Computed values

Calculations on Cd<sub>Mg</sub> (site 2 of 2) in ordered Mg<sub>0.625</sub>Zn<sub>0.375</sub>O in I4/mmm (1 in 10) with LDA yield a theoretical widest gap in the density of states around E<sub>F</sub> of 1.469 eV and a theoretical HOMO-LUMO energy gap ΔE<sub>HL</sub> of 1.469 eV.
Calculations on the (100) facet of Ruddlesden-Popper dibarium stannate in I4/mmm (6.2 Å film) with PBEsol yield a surface energy of 0.95 J/m2.
With PBEsol, we obtain for SrB<sub>2</sub>PbS<sub>6</sub> in P-1 (remark: doubtful) an effective mass of electrons of 0.46 mₑ.
With PBEsol, we obtain for the (11-20) facet of Ni<sub>4</sub>PdCo<sub>2</sub> in R3m (5.0 Å film) a surface energy of 2.44 J/m2.
With PBEsol, we obtain for FeBi2F8 in C2/m a B<sub>0</sub> of 74 GPa.
Calculations on the (110) facet of RhKRb<sub>2</sub>F<sub>6</sub> in Fm-3m (9.4 Å film) with HISS yield an EA of 1.67 eV.
Calculations on a thin (010)-oriented layer of IrBa<sub>3</sub>O<sub>6</sub> (about 12 Å thick (on the ordered crystal's own axes), with Se for the outermost O) with HSE06 (remark: doubtful) yield an EA of 4.42 eV.
With vdW-DF3-opt1, we obtain for the (010) facet of AgW<sub>7</sub> in Cmmm (11.1 Å film) (remark: doubtful: it includes the strain energy of another functional's geometry) a surface energy of 3.12 J/m2.
With PBEsol, we obtain for P<sub>Se</sub> in In<sub>5</sub>CuS<sub>4</sub>Se<sub>4</sub> in P-42m (1 in 8) a ΔE<sub>sub</sub> of 1.45 eV.
Calculations on InCuCoSc in F-43m with r2SCAN yield a theoretical VBM–CBM gap of 0.00 eV.
Calculations on La6Pd3PtGe4 in C2 with PBEsol yield a ΔH<sub>f</sub> of -0.87 eV per atom.
With PBEsol, we obtain for V<sub>Pd</sub><sup>0</sup> (site 3 of 4) in Sn<sub>2</sub>Pd<sub>9</sub>Fe in P4/mmm (24-atom cell, from the pure elements) an E<sub>f</sub> of 1.28 eV.